DFT results

Within AM05+SOC, D03 Fe3Ga [Fm-3m] (remark: doubtful) is found to have a theoretical band gap of 0.00 eV.